Simulation summary

ZnEt2 adsorbed on amorphous Si3N4 with 4.3 NH2 and 4.3 NH per nm², coverage 0.43 per nm², intact by r2SCAN+rVV10 (remark: not checked against measurements; one small patch, and a learned potential made the glass; the surface is metastable, as it has a lower form) => adsorption energy (negative if bound) -1.07 eV
amorphous In-Ga-Zn-O (In:Ga:Zn = 1:3:2), O atom (bonded to 2 Ga and 2 Zn at 1.89 to 2.19 Å), quenched structure 5, no defects by r2SCAN meta-GGA (remark: such values missed their lab check; a learned potential made the glass; the sign means little, as η is near 1) => quadrupole coupling C_Q of ¹⁷O -1.63 MHz, field-gradient asymmetry η 0.95
reaction Co(EtCp)2(g) + 3 AlH(CH3)2(g) → CoAl(s) + 2 Al(CH3)3(g) + 7/2 CH2CHCCH(g) + 7/2 H2(g) by ωB97M(2) with measured sublimation enthalpies and rev-vdW-DF2's formation energy of the solid (remark: the same calculation in ωB97M-V missed its lab check) => reaction enthalpy at 298 K 7.87 eV
gas-phase ion-pair formation e⁻ + SiF3(OPh) → SiF3⁻ + OPh⁺ + e⁻ by PBE0-D3(BJ)//ωB97X-D3(BJ) (remark: not checked against measurements) => thermochemical threshold energy at 0 K 10.75 eV
otherwise clean Si(001)-2×1, loss peak (mostly the Si-H stretch of SiH bonded to three Si) in the infrared difference spectrum (after less before, reacting groups only, field normal to the surface, 20 cm-1 line width) of the step H* + H* → H2(g) (at the two atoms of one dimer (Si-H and Si-H)), 2.4 nm² cell by r2SCAN+rVV10 (remark: not checked against measurements; this method's intensities are noisy on Si and Ge, and weak ones by twofold or more; the product may have lower forms) => infrared intensity lost (per cell, as that of one line of the same height) 28 km/mol
gas-phase reaction WH2Cp2 → WHCp2 + H by optB88-vdW//PBE0-D3(BJ) (remark: not checked against measurements) => reaction enthalpy at 298 K 315.4 kJ/mol
amorphous InGaZnO4 (cooled at 270 K/ps), Zn atom (with a share of the trapped electrons; neighbours O at 1.92, 2.10 and 2.19 Å; nearest metal In at 2.68 Å; 1.73 Å from the defect) at an O vacancy (charge 0; the missing O was bonded to 1 In and 3 Zn; nearest metals In at 1.4 Å, Zn at 1.7 Å, Zn at 2.1 Å, Zn at 2.4 Å and Ga at 3.7 Å) by HSE06 ΔSCF on r2SCAN geometries (remark: not checked against measurements; a learned potential made the glass) => core-level Zn 2p binding-energy shift (relative to its element's mean in the defect-free film) 0.69 eV
Si-terminated IrSi(011) slab (axes b < a < c) carrying adsorbed IrF6 by detailed balance with unit sticking on RPBE//rev-vdW-DF2 (remark: the same calculation in rev-vdW-DF2 missed its lab check on binding energies) => log10 of the desorption rate constant in s⁻¹ (200 °C) -19.9, log10 of the desorption rate constant in s⁻¹ (300 °C) -13.7, log10 of the desorption rate constant in s⁻¹ (400 °C) -9.4
layered hexagonal (held flat) Al0.67Sc0.33N with compensating vacancies on 2.08% of the cation sites and compensating vacancies on 2.08% of the N sites, fully relaxed, single Al31Sc16N47 SQS by HSE06 on r2SCAN+rVV10 geometries (remark: not checked against measurements) => highest filled level relative to the wurtzite phase's (aligned at the anions) 0.55 eV, lowest empty level relative to the wurtzite phase's (aligned at the anions) 0.20 eV
amorphous HfO2 surface with an OH density of 6.7 nm⁻², reaction [C2H5O]* + MoO2Cl2 → Cl* + [C2H5O]MoO2Cl at a full inhibitor layer of ethanol (bound by EtOH + OH* → C2H5O* + H2O; 5.9 per nm²), A = 1.19 nm², P = 10 Pa by transition-state theory on HSE06-D3(BJ)//r2SCAN+rVV10 (remark: not checked against measurements; from a constrained structure, not a true saddle; in the adsorbed product the ligand only bridges to the surface; one patch of a glass that a learned potential made; the constraint may raise the top; with estimated vibrations) => log10 of the net rate per site in s⁻¹, ignoring competing reactions (250 °C) 2.0, log10 of the net rate per site in s⁻¹, ignoring competing reactions (400 °C) 1.4, log10 of the net rate per site in s⁻¹, ignoring competing reactions (550 °C) 1.0
decomposition of NH3* to NH2* + H* over Ru(0001) in the presence of coadsorbed cyclopentadienyl (Cp) at 1.3 nm⁻², A = 1.59 nm² by rev-vdW-DF2 (remark: this method missed its lab check on clean surfaces' barriers; any barrier to entering the layer is left out) => energy of the transition state relative to the gas-phase reactant 0.15 eV
rutile TiO2 with 2 Ti replaced by Al and 1 oxygen vacancy in a supercell of 16 formula units, most energetically favorable configuration examined, (101) film with -2% biaxial misfit strain, symmetry P1, ideal rutile parent-cell axes by GGA-PBEsol (remark: not checked against measurements; the rutile cell can't hold a distortion that may lower it; for one orientation of the dopants; undoped rutile TiO2 comes out much too soft; includes local shifts around the defects) => mean polar displacement of Ti along a 0.031 Å, mean polar displacement of Ti along b 0.032 Å, mean polar displacement of Ti along c 0.009 Å
zinc-blende GeSi (space group F-43m), interstitial O, ordered model, neutral by GGA-PBEsol (remark: from a small supercell, whose images affect the defect strongly; rough, as an atom is too loosely held to be harmonic) => stretching force constant between O and Si (the nearest Si) 26.5 eV/Å², stretching force constant between O and Ge (the nearest Ge) 16.6 eV/Å², stretching force constant between O and Ge (the 2nd nearest Ge) 1.4 eV/Å², stretching force constant between O and Si (the 2nd nearest Si) 0.9 eV/Å², stretching force constant between O and Si (the 3rd nearest Si) 0.9 eV/Å²
bare TiN(100), reaction ZnEt2 → C4H9Zn* + H* (by C-H scission, with the H going to the surface's N; ZnEt2 = diethylzinc), 1.16 nm² cell, gas at 10 Pa by transition-state theory on optB88-vdW//r2SCAN+rVV10 (remark: r2SCAN+rVV10 missed its lab check on sticking probabilities; the product can fall back, so it assumes a further step that takes 1 s; the product is barely a minimum; with estimated vibrations) => log10 of the net rate per site in s⁻¹, ignoring competing reactions (150 °C) -16.9, log10 of the net rate per site in s⁻¹, ignoring competing reactions (250 °C) -16.2, log10 of the net rate per site in s⁻¹, ignoring competing reactions (350 °C) -15.8, log10 of the net rate per site in s⁻¹, ignoring competing reactions (450 °C) -15.4
a-SiO2 (4.1 OH/nm²), band of the rock of CH3 bonded to N (the 3rd highest in wavenumber of 3 such; 4 modes per cell) at the reacting site before the step O-H* + O-Hf(C5H5)(NMe2)2* → (O)2Hf(C5H5)(NMe2)* + HNMe2 (earlier: HfCp(NMe2)3 binds at O-H and loses NMe2 as HNMe2), simulation cell of 1.5 nm² by r2SCAN+rVV10 (remark: not checked against measurements; one small patch, and a learned potential made the glass) => infrared intensity (per cell, field normal to the surface) 5.9 km/mol
polycrystalline L12 Al3Sc interconnect line with no liner, trench AR 2, 295 K, non-specular walls, grains one line-width long by r2SCAN + a Boltzmann-Landauer line model (remark: not checked against measurements; some of the line model's inputs missed their lab checks; the comparison may favor copper; the grain boundaries' resistance may depend on the cell) => ratio of its resistance to that of a Cu line with a 2 nm liner (10 nm wide trench) 1.58, ratio of its resistance to that of a Cu line with a 2 nm liner (20 nm wide trench) 2.71, ratio of its resistance to that of a Cu line with a 2 nm liner (50 nm wide trench) 3.44
titanium at the Σ5 (310)[001] symmetric tilt grain boundary in fcc copper, A = 0.81 nm² per solute by GGA-PBEsol (remark: the same calculation in r2SCAN missed its lab check) => segregation energy from a substitutional site in bulk Cu (negative if bound) (most stable site) -0.80 eV
gas-phase reaction SiH3CH3 → SiHCH3 + H2 by optB88-vdW//PBE0-D3(BJ) (remark: the same calculation in ωB97M-V missed its lab check on main-group barriers) => activation enthalpy at 298 K (one step) 233.5 kJ/mol
NiCl2 on the Si-terminated (111) surface of NiSi2 by optB88-vdW//rev-vdW-DF2 (remark: the same calculation in rev-vdW-DF2 missed its lab check on binding energies) => harmonic free energy of adsorption at 10 Pa (200 °C) -1.93 eV, harmonic free energy of adsorption at 10 Pa (300 °C) -1.68 eV, harmonic free energy of adsorption at 10 Pa (400 °C) -1.43 eV
niobium disilicide (space group No. 180), interstitial nitrogen by LAK + defect scattering theory (remark: not checked against measurements) => residual resistivity in the dilute limit (averaged over directions) 49.5 μΩ cm per at.%
one Mo atom adsorbed on the Co(0001) slab with an applied equibiaxial tensile strain of 1.5% by r2SCAN+rVV10 (remark: not checked against measurements; functionals disagree on its spin) => hopping diffusion barrier in the easiest direction 0.259 eV
ligand-exchange intermediate for RhCl(CO)2(g) + SiH(CH3)3(g) → RhH(CO)2(g) + SiCl(CH3)3(g), singlet state, reacting bonds present: old Rh–Cl and new Rh–H only by PW6B95-D3(BJ)//ωB97X-D3(BJ) (remark: not checked against measurements) => enthalpy at 298 K relative to the separated reactants -86.4 kJ/mol
single Ru atom on free-standing graphene with a six-atom vacancy (one ring removed) whose 6 edge atoms are each terminated by one F, at the transition state for crossing the sheet by r2SCAN+rVV10 (remark: the highest hop lies on one face, not in the crossing) => deformation energy of the sheet 2.40 eV
cleavage of the Si–O bond by aqueous OH⁻ in the Si(OH)3-OSi(OH)3 cluster model of SiO2, 1 further explicit water, etchant at 1 mol/L, associative path by PBE0-D3(BJ)/SMD//B3LYP-D4 (remark: this method missed its lab check; the change with temperature is unreliable; with so few waters the separated reactants lie too high, so the etchant seems too reactive) => log10 of the Eyring rate per bond in s⁻¹ (80 °C, 1 mol/L of etchant) 4.1
hydroxylated m-ZrO2(-111) at a bridging OH coverage of 4.5 nm⁻², C atom (in C9H17N2O3Zr; bonded to 3 H and N; one of 4 alike) of the adsorbed product of the step O-Zr(C5H5)(NMe2)2* + O3 → O-Zr(NMe2)2(C5H5O3)* (earlier: ZrCp(NMe2)3 binds at O-H and loses NMe2 as HNMe2), 0.75 nm⁻² coverage by PBEsol ΔSCF on r2SCAN+rVV10 geometries (remark: its lab check passed, but had no case like this; the product may have lower forms) => core-level C 1s binding energy (from the vacuum level of the adsorbate-free surface, calibrated to one measured line) 289.91 eV
ε-Cu3Sn (space group No. 59), cell chosen so that a < b by GGA-PBEsol (remark: not checked against measurements) => ballistic conductance per area (across the (001) plane) 0.740 ×10¹⁵ S/m², ballistic conductance per area (across the (100) plane) 0.755 ×10¹⁵ S/m², ballistic conductance per area (across the (010) plane) 0.811 ×10¹⁵ S/m², ballistic conductance per area (across the (110) plane) 0.803 ×10¹⁵ S/m², ballistic conductance per area (across the (101) plane) 0.792 ×10¹⁵ S/m², ballistic conductance per area (across the (011) plane) 0.766 ×10¹⁵ S/m²
the aqueous cleavage of the Ge-O bond of GeF3-OSiH3 (a cluster model of SiGe's oxide) by HF2⁻, 3 further explicit waters, etchant at 1 mol/L, associative path by ωB97M-V/SMD//B3LYP-D4 (remark: this method missed its lab check; in ωB97M-V/SMD it lies below a neighboring minimum, so is no barrier from that side) => Gibbs energy of the third transition state relative to the separated reactants (H transfer, 25 °C) -89.5 kJ/mol
NH2/H-terminated AlN(10-10) (one NH2 on each surface Al, one H on each surface N), band of the Al-N stretch of NH2 bonded to Al and Mo (mixed with the rock of NH2 bonded to Al and Mo; wag of NH2 bonded to Al; one mode per cell) at the reacting site after the step N-H* + MoO2Cl2 → N-MoO2Cl* + HCl, simulation cell of 0.9 nm² by GGA-PBEsol (remark: the product may have lower forms) => harmonic wavenumber 647 cm-1
GaAs (space group F-43m) doped with Zn to 1.4×10²¹ cm⁻³ (6.25% substitution of Ga), non-SOC calculation, ordered array of neutral impurities, host at its undoped r2SCAN lattice constants by r2SCAN meta-GGA (remark: not checked against measurements) => Fermi level below the valence band edge 0.328 eV, Fermi level below the conduction band edge 1.254 eV
scission of surface-bound Al(CH2CHCH2)(CH3)2 into surface-bound Al(CH2CHCH2)(CH3) and CH3 on the Al/Ir termination of IrAl(110) by RPBE//rev-vdW-DF2 (remark: close to its periodic image, so may depend on the cell's size) => activation barrier from the adsorbed reactant 0.42 eV, energy of the transition state relative to the gas-phase reactant -0.89 eV
*SiH3SiH2SiH2 → *SiH2SiH2 + *SiH3 on the Si-terminated (10-12) facet of TaSi2 by r2SCAN+rVV10//rev-vdW-DF2 (remark: not checked against measurements; an adsorbate has partly split) => reaction energy (each species adsorbed separately) -0.84 eV
Cl⁻ + Cu(N2)⁺ ion-pair channel of gas-phase CuCl(N2) under electron impact by B2GP-PLYP-D3(BJ)//ωB97X-D3(BJ) (remark: not checked against measurements) => thermochemical threshold energy at 0 K 8.06 eV